DFT results

RPBE//rev-vdW-DF2 gives the reaction Hf(CH3O)(MeCp)2(CH3)* → Hf(MeCp)2(CH3)* + CH3O* on Hf/N-terminated HfN(100) a transition-state energy referenced to the vapor-phase reactant of 1.39 eV.
HSE06 on r²SCAN geometries predicts that a hydroxyl's H at interstitial H (charge +1) in amorphous In-Zn oxide (In:Zn = 1:2) (remark: such values missed their lab check, which had only other elements; a learned potential made the glass; some sites aren't minima in HSE06; some sites include a lasting rearrangement of the glass) has an arithmetic mean of the ²H C_Q magnitudes at the 9 sites where the O carrying the H is bound to 1 In and 2 Zn of 0.258 MHz and a ⟨abs(C_Q)⟩ of ²H over 6 sites whose O is bonded to 3 Zn of 0.183 MHz.